Computed values

compound; space group; method; calculated minimum direct band gap [eV]
Ti4Pt4In2BiSb; No. 82; r2SCAN meta-GGA; 0.893